Computed values

r2SCAN+rVV10 gives a C atom (in C4H11NSi; bonded to 3 H and N; one of 2 alike) of the adsorbed product of the step O-SiMe2(NMe2)* + H → O-SiMe(NMe2)(CH2)* + H2 (earlier: SiMe2(NMe2)2 binds at O-H and loses NMe2 as HNMe2) on α-cristobalite SiO2(101) with 4.9 Q³ silanols/nm² (coverage 0.61 per nm²) (remark: the product may have lower forms) a minimum bond distance r_min(C–H) of 1.09 angstrom, a largest bonded C–H distance of 1.10 angstrom, a carbon–nitrogen bond length of 1.47 angstrom and a height along the surface normal, measured from the adsorbate-free slab's topmost heavy atom of 1.7 angstrom.

r2SCAN+rVV10 predicts that a C atom (bonded to 3 H and B; C-B 1.61 Å; one of 2 alike) of intact adsorbed BMe3 on Ru(0001) surface with a 1/4 ML p(2×2) oxygen adlayer in hcp hollow sites (coverage 0.99 per nm²) has a minimum bond distance r_min(C–H) of 1.09 angstrom, a largest bonded C–H distance of 1.10 angstrom and a height along the surface normal, measured from the adsorbate-free slab's topmost heavy atom of 2.3 angstrom.

r2SCAN+rVV10 predicts that a C atom (in C2H6Si; bonded to 3 H and Si, and to Mo of the surface) of the adsorbed product of the step SiMe3* → SiMe2* + Me* (earlier: SiMe3(NMe2) dissociates at its bond to NMe2) on clean (110) surface of molybdenum (coverage 0.89 per nm²) (remark: the product may have lower forms) has a minimum bond distance r_min(C–H) of 1.09 angstrom, a largest bonded C–H distance of 1.11 angstrom, a carbon–silicon bond length of 1.93 angstrom, a C(adsorbate)-Mo(surface) bond distance of 2.68 angstrom and a height along the surface normal, measured from the adsorbate-free slab's topmost heavy atom of 2.7 angstrom.